Calculated properties

RbO2F2 (C2/m) | r2SCAN | mean density of states in a window of roughly ±0.2 eV centred on E_F 0.860 states/eV per atom
tetragonal TiZr₂Hf₂N₅ (No. 107) | vdW-DF-cx | mean density of states in a window of roughly ±0.2 eV centred on E_F 0.354 states/eV per atom
tetragonal AlAgYLa (No. 99) | v2-sregTM | mean density of states in a window of roughly ±0.2 eV centred on E_F 0.728 states/eV per atom | Fermi-surface average of v_F 3.086 10⁵ m/s
AgCu2, (11-20) film, about 8 Å thick ({211} on the underlying cubic axes) | HISS | mean density of states in a window of roughly ±0.2 eV centred on E_F 0.197 states/eV per atom